DFT results

Compound; Space group; System; Theory; Mean atomic volume [Å³/atom]
monoclinic C2N4O4Te3; C2/c, No. 15; -2.4% uniaxial strain along [010]; rVV10; 17.0